Simulation summary

When Ca2Ni3IrSi4 (P-4m2) is calculated with r²SCAN, the Ni–Si nearest-neighbor distance is 2.32 Å, the Ir–Si nearest-neighbor distance is 2.38 Å and the Ca–Ni nearest-neighbor distance is 3.00 Å.
We ran r²SCAN on LaPd5Si2 (Immm) and found that its Pd–Si nearest-neighbor distance is 2.36 Å and its La–Si nearest-neighbor distance is 3.21 Å.